compound; symmetry; case; functional; remark; result
Cr5Mn; Cmmm, orthorhombic; -; PET-OMat-S (machine-learned potential); -; volume 11.5 Å³/atom
Li2TiBr6; P-31m, trigonal; -; MACE-MPA-0+D3(BJ) (machine-learned potential); -; "elastic constant C44 4.74 GPa; Poisson's ratio (Hill average) 0.259"
Ag8Ga; I4/mmm, tetragonal; -; HSE06; -; volume 17.5 Å³/atom
PbZrO3; R-3, rhombohedral; under uniaxial strain of +1% in the [0001] direction; HSE06; doubtful: it relaxed to a cell whose proportions differ from the given one's by over 8%; calculated band gap 4.05 eV
In4Sn4SbP3; P-43m; -; r²SCAN+rVV10; doubtful: it includes the strain energy of another functional's geometry; energy of formation 0.37 eV/atom
TaAsS; Immm, orthorhombic; -; r²SCAN+SOC; doubtful: it includes the strain energy of another functional's geometry; energy of formation -0.73 eV/atom
YTaPb; P4/nmm, tetragonal; -; HSE06; -; lowest optical phonon at the zone centre (negative if imaginary) 62.06 cm⁻¹
Cr2NiSn3; Cmmm, orthorhombic; -; PBEsol; -; "density of states within about 0.2 eV of the Fermi level 0.831 states/eV per atom; largest spin moment on one atom 2.447 μB"